compound  method  lattice thermal conductivity at 300 K by Slack's formula [W/(m K)]
distorted inverse spinel CuLiO$_{4}$V  Slack's formula on r2SCAN's elastic constants  5.2